First-principles data

formula; case; theory; remark; A_iso(⁶⁹Ga) [MHz]; Ga-69 dipolar hyperfine constant A_dip (A∥ = A_iso + 2A_dip) [MHz]
GaN (gallium mononitride); magnesium-manganese pair (Mg_Ga–Mn_Ga), charge 0, spin 3/2, about Cs symmetry, nucleus: Ga with 4 N at 1.94 to 1.98 Å, 3.18 Å from the atom with the most spin, mean of 2 alike; r2SCAN on HSE06 geometries; "the isotropic part lacks core polarization; in a test radical the isotropic part was over 25% off the all-electron value"; 35.1; 2.10